First-principles data

GGA-PBEsol predicts that KBaBi in #216 (remark: doubtful) has a hole effective mass (harmonic mean over directions) of 0.983 m₀.
vdW-DF2 gives BaSrSi in F-43m (remark: doubtful: the gap is so narrow that the bands may be inverted) a hole effective mass (harmonic mean over directions) of 0.609 m₀.
TM gives NaGaSe2 in #140 a hole effective mass (harmonic mean over directions) of 0.620 m₀.
r2SCAN+D4 predicts that MgZn7S8 in #156 has a hole effective mass (harmonic mean over directions) of 0.479 m₀.
mBEEF gives CaPb2SnTe4 in #123 a hole effective mass (harmonic mean over directions) of 0.123 m₀.
mBEEF gives AgCu2VSe4 in #111 a hole effective mass (harmonic mean over directions) of 0.667 m₀.
TASK gives CaBeSbH in #156 a hole effective mass (harmonic mean over directions) of 0.281 m₀.
r²SCAN predicts that RaAl2H6 in #160 (remark: doubtful) has a hole effective mass (harmonic mean over directions) of 1.315 m₀.
HSE predicts that AgAuGa2Se4 in #82 has a hole effective mass (harmonic mean over directions) of 0.207 m₀.
r2SCAN+D3(BJ) gives Rb2BiSbO4 in #5 a hole effective mass (harmonic mean over directions) of 2.095 m₀, an ω_max(Γ) of the simulation cell of 612.6 cm⁻¹ and a ΔH_mix relative to RbSbO2 (C2/c) and RbBiO2 (C2/c) of -0.320 meV atom⁻¹.
LDA gives Ca2ZnO3 in Immm (remark: doubtful) a hole effective mass (harmonic mean over directions) of 1.098 m₀.
r2SCAN+SOC gives InBAl6N8 in P3m1 a hole effective mass (harmonic mean over directions) of 0.799 m₀.
r²SCAN gives Mg2Cd3S3Se2 in R3m a hole effective mass (harmonic mean over directions) of 0.439 m₀.
r²SCAN gives Li2PbGeSeS3 in #8 (remark: doubtful) a hole effective mass (harmonic mean over directions) of 0.532 m₀.
r²SCAN predicts that Fr5HF4 in #87 (remark: doubtful) has a hole effective mass (harmonic mean over directions) of 1.437 m₀.
BEEF-vdW predicts that In2AlGaTe4 in P1 has a hole effective mass (harmonic mean over directions) of 0.531 m₀.
r²SCAN gives Zn2OS in #122 a hole effective mass (harmonic mean over directions) of 0.551 m₀ and an ω_max(Γ) of the simulation cell of 475.6 cm⁻¹.
GLLB-SC predicts that Ca2PCl in R-3m has a hole effective mass (harmonic mean over directions) of 0.847 m₀.
GGA-PBEsol predicts that titanium orthosilicate in #30 has a hole effective mass (harmonic mean over directions) of 1.417 m₀, a modulus of rigidity (Hill average) of 117.9 GPa, a Hill-averaged Young's modulus of 307.7 GPa, a polycrystalline Poisson's ratio ν (Hill average) of 0.305 and a polycrystalline longitudinal sound velocity of 9.805 km s⁻¹.
AK13 predicts that Na2LiWO3F3 in #146 (remark: doubtful) has a hole effective mass (harmonic mean over directions) of 8.168 m₀.
AM05 predicts that BaHfAs2O8 in #12 (remark: doubtful) has a hole effective mass (harmonic mean over directions) of 3.732 m₀.
HISS predicts that NaLiPd3O4 in #44 has a hole effective mass (harmonic mean over directions) of 0.672 m₀ and an ω_max(Γ) of the simulation cell of 676.5 cm⁻¹.
HLE17 predicts that Pb3GeS3Se in #160 (remark: doubtful) has a hole effective mass (harmonic mean over directions) of 0.223 m₀.
vdW-DF-cx predicts that Pb5S4Se in #166 (remark: doubtful: the gap is so narrow that the bands may be inverted) has a hole effective mass (harmonic mean over directions) of 0.107 m₀.
r²SCAN predicts that Rb4TlF5 in #79 has a hole effective mass (harmonic mean over directions) of 1.691 m₀.
GGA-PBEsol gives MgZn3STe3 in Pm a hole effective mass (harmonic mean over directions) of 0.235 m₀, a modulus of rigidity (Hill average) of 21.10 GPa, a Hill-averaged Young's modulus of 55.42 GPa, a polycrystalline Poisson's ratio ν (Hill average) of 0.313, a polycrystalline longitudinal sound velocity of 3.961 km s⁻¹ and a transverse elastic wave velocity in the polycrystal of 2.067 km s⁻¹.
rSCAN gives RbAgPo in #129 a hole effective mass (harmonic mean over directions) of 0.229 m₀.
GGA-PBEsol gives Cs2Hg2Br2ICl3 in #6 (remark: doubtful) a hole effective mass (harmonic mean over directions) of 1.400 m₀.
r2SCAN+rVV10 predicts that B3N2Sb in #155 has a hole effective mass (harmonic mean over directions) of 1.500 m₀.
GGA-PBEsol predicts that LiGaSTe in #24 has a hole effective mass (harmonic mean over directions) of 0.394 m₀, a modulus of rigidity (Hill average) of 17.87 GPa, a Hill-averaged Young's modulus of 46.08 GPa, a polycrystalline Poisson's ratio ν (Hill average) of 0.289 and a polycrystalline longitudinal sound velocity of 3.832 km s⁻¹.
r²SCAN predicts that Sc3In2GaN6 in #164 has a hole effective mass (harmonic mean over directions) of 0.636 m₀.
GGA-PBEsol predicts that AlVO4 in Cmcm has a hole effective mass (harmonic mean over directions) of 1.876 m₀, a modulus of rigidity (Hill average) of 70.26 GPa, a Hill-averaged Young's modulus of 174.7 GPa, a polycrystalline Poisson's ratio ν (Hill average) of 0.243 and a polycrystalline longitudinal sound velocity of 7.545 km s⁻¹.